Computed values

Calculations on Cr3Mo3Si2 (space group R32) with r²SCAN (remark: doubtful: it includes the strain energy of another functional's geometry) yield an alloy formation enthalpy from the Pm$\bar{3}$n parent compounds Cr$_3$Si and Mo$_3$Si of 51.25 meV per atom.

With GGA-PBEsol, we obtain for MoCr$_2$Si (space group #40) (remark: doubtful: it includes the strain energy of another functional's geometry) an alloy formation enthalpy from the Pm$\bar{3}$n parent compounds Cr$_3$Si and Mo$_3$Si of 51.87 meV per atom.